First-principles data

Cu (Fm-3m), C-P pair (interstitial C and P on Cu's site), 108-site supercell, 4.04 Å apart, sharing 1 host neighbour, C beside 6 Cu by RPBE on rescaled r²SCAN geometries (remark: not checked against measurements; may not be converged with the k-mesh) => E_bind (> 0 attractive, < 0 repulsive) 0.002 eV